Calculated properties

ωB97X-D3(BJ) gives the gas-phase abstraction Ru(EtCp)2 + OH → Ru(cyclo[C(CH2CH2)CHCHCHCH])(EtCp) + H2O a Hirshfeld stockholder charge on the first product's ruthenium atom of 0.29 e, a newly formed O–H bond distance in product 2 of 0.96 Å, an O-H Mayer BO (bond formed, product 2) of 1.00 and a Hirshfeld partial charge q(O) in the second product of -0.33 e.

ωB97X-D3(BJ) gives the gas-phase oxygen transfer RuO4 + CO → RuO3 + CO2 a Hirshfeld stockholder charge on the first product's ruthenium atom of 0.79 e, a newly formed C–O bond distance in product 2 of 1.16 Å, a C-O Mayer BO (bond formed, product 2) of 2.11 and a Hirshfeld partial charge q(C) in the second product of 0.35 e.

ωB97X-D3(BJ) gives the gas-phase abstraction Ru(C6H6)(chd) + CH3 → Ru(cyclo[CH2CHCHCHCHCH])(C6H6) + CH4 (chd: 1,3-cyclohexadiene) a Hirshfeld stockholder charge on the first product's ruthenium atom of 0.29 e, a newly formed C–H bond distance in product 2 of 1.10 Å, a C-H Mayer BO (bond formed, product 2) of 1.00 and a Hirshfeld partial charge q(C) in the second product of -0.17 e.

ωB97X-D3(BJ) predicts that the gas-phase abstraction Ru(CH3)Cp(CO)2 + H → Ru(CH2)Cp(CO)2 + H2 has a Hirshfeld stockholder charge on the first product's ruthenium atom of 0.33 e, a r(H-H) for the newly formed bond in product 2 of 0.76 Å and a Mayer bond index for the second product's new H-H bond of 1.00.

ωB97X-D3(BJ) gives the formation of RuOF3 and HF from RuOF4 and a free H atom via gas-phase abstraction a Hirshfeld stockholder charge on the first product's ruthenium atom of 0.94 e, a newly formed H–F bond distance in product 2 of 0.93 Å and a H-F Mayer BO (bond formed, product 2) of 0.97.

ωB97X-D3(BJ) gives the gas-phase abstraction Ru(PhEt)(chd) + OH → Ru(cyclo[C(CH2CH2)CHCHCHCHCH])(chd) + H2O (PhEt: ethylbenzene, chd: 1,3-cyclohexadiene) a Hirshfeld stockholder charge on the first product's ruthenium atom of 0.32 e, a newly formed O–H bond distance in product 2 of 0.96 Å, an O-H Mayer BO (bond formed, product 2) of 1.00 and a Hirshfeld partial charge q(O) in the second product of -0.33 e.

ωB97X-D3(BJ) gives the gas-phase abstraction Ru(CH2CHCHCH2)(PhEt) + Cl → Ru(cyclo[C(CH2CH2)CHCHCHCHCH])(CH2CHCHCH2) + HCl (PhEt: ethylbenzene) a Hirshfeld stockholder charge on the first product's ruthenium atom of 0.32 e, a newly formed Cl–H bond distance in product 2 of 1.28 Å, a Cl-H Mayer BO (bond formed, product 2) of 0.99 and a Hirshfeld partial charge q(Cl) in the second product of -0.13 e.

ωB97X-D3(BJ) predicts that the gas-phase abstraction Ru(dmpd)2 + OH → Ru(CH3C(CH2)CHC(CH2)CH2)(dmpd) + H2O (dmpd: 2,4-dimethylpentadienyl) has a Hirshfeld stockholder charge on the first product's ruthenium atom of 0.44 e, a newly formed O–H bond distance in product 2 of 0.96 Å, an O-H Mayer BO (bond formed, product 2) of 1.00 and a Hirshfeld partial charge q(O) in the second product of -0.33 e.

ωB97X-D3(BJ) gives the gas-phase abstraction Ru(C2H5)Cp(CO)2 + H → Ru(CH3CH)Cp(CO)2 + H2 a Hirshfeld stockholder charge on the first product's ruthenium atom of 0.33 e, a r(H-H) for the newly formed bond in product 2 of 0.76 Å and a Mayer bond index for the second product's new H-H bond of 1.00.

ωB97X-D3(BJ) predicts that the gas-phase abstraction Ru(EtCp)(dmpd) + OH → Ru(cyclo[C(CH2CH2)CHCHCHCH])(dmpd) + H2O (dmpd: 2,4-dimethylpentadienyl) has a Hirshfeld stockholder charge on the first product's ruthenium atom of 0.38 e, a newly formed O–H bond distance in product 2 of 0.96 Å, an O-H Mayer BO (bond formed, product 2) of 1.00 and a Hirshfeld partial charge q(O) in the second product of -0.33 e.

ωB97X-D3(BJ) predicts that the gas-phase abstraction Ru(PhEt)(chd) + CH3 → Ru(cyclo[CH2CHCHCHCHCH])(PhEt) + CH4 (PhEt: ethylbenzene, chd: 1,3-cyclohexadiene) has a Hirshfeld stockholder charge on the first product's ruthenium atom of 0.29 e, a newly formed C–H bond distance in product 2 of 1.10 Å, a C-H Mayer BO (bond formed, product 2) of 1.00 and a Hirshfeld partial charge q(C) in the second product of -0.17 e.

ωB97X-D3(BJ) predicts that the gas-phase abstraction RuF5 + H → RuF4 + HF has a Hirshfeld stockholder charge on the first product's ruthenium atom of 0.99 e, a newly formed H–F bond distance in product 2 of 0.93 Å and a H-F Mayer BO (bond formed, product 2) of 0.97.